DFT results

HSE06 run on AlMoTa2N2 (P21/m), Ti_Ta center (site 1 of 2), on 1 of 8 sublattice sites finished: D(E) averaged from about 0.4 eV below to about 0.4 eV above EF = 0.244 states/eV per atom
HISS run on NbTa2ZrN4(11-20) (P-6m2), slab thickness = 6.0 Å finished: computed Eg = 0.0 eV
SevenNet-l3i5 (machine-learned potential) run on GaMgPd4Y6 (I4/mmm) finished: cell volume per atom = 23 A^3/atom
r2SCAN run on Fe4Co7Pt3 (P4mm), Mo substituting for Fe (site 3 of 4), 25% Mo finished: D(E) averaged from about 0.4 eV below to about 0.4 eV above EF = 0.627 states/eV per atom, spin polarization P close to the Fermi level = -41.83 %, total spin moment per cell = 21.92 μ_B, maximum spin magnetic moment on a single atom = 2.884 μ_B
r2SCAN run on La3P2(11-20) (R-3m), slab thickness = 8.3 Å finished: D(E) averaged from about 0.2 eV below to about 0.2 eV above EF = 0.825 states/eV per atom
TM run on Cr2MoNbC2 (P4mm) finished: computed Eg = 0.0 eV
mBEEF run on CV2 (P-3m1) finished: D(E) averaged from about 0.4 eV below to about 0.4 eV above EF = 0.530 states/eV per atom
r2SCAN+rVV10 run on PdTiGe (P31m), Pt_Ti center, on 1 of 9 sublattice sites finished: substitution energy = 1.7 eV
PBEsol run on LiNa3H12Si8O24 (P1) (remark: doubtful: the cell isn't fully relaxed) finished: average high-frequency dielectric constant = 2.422, static refractive index n(0) averaged over directions = 1.556
evGW0@PBEsol run on MoWSe2Te2 (Cm), atomically thin sheet, 1 layer thick finished: computed Eg = 2.0 eV
HSE12 run on lizardite-1T (Mg3H4Si2O9), atomically thin sheet, 1 layer thick finished: computed Eg = 5.2 eV
HSE06 run on MgCa4Se5 (R-3m), neutral Mg_Ca center (site 2 of 2), cell size N_atoms = 30 finished: computed largest gap near EF = 3.097 eV, computed energy of the lowest unoccupied state relative to the highest occupied state = 3.097 eV
r2SCAN+rVV10 run on CuPtW (P4/nmm) finished: cell volume per atom = 14 A^3/atom
EAM (force field) run on Ni2Co4PtFe2 (C2/m) finished: compression modulus = 174 GPa
HSE06 run on SrGe2As2, neutral v_Sr center in a sheet, cell size N_atoms = 35 finished: computed largest gap near EF = 0.874 eV
HISS run on Au2SeCl2 (P-1) finished: computed Eg (direct) = 1.448 eV, reciprocal of the direction-averaged inverse hole effective mass = 0.553 mₑ